First-principles data

compound, symmetry, system, functional, remark, (Φ_top + Φ_bottom)/2 [eV]
cubic iridium, Fm-3m, "self-supporting film (orientation (100), thickness 0.77 nm), 4 atomic layers, with 6.7 N atoms/nm² adsorbed in an ordered layer on the top face", PBEsol on rescaled r2SCAN geometries, this method missed its lab check on elements' work functions, 5.49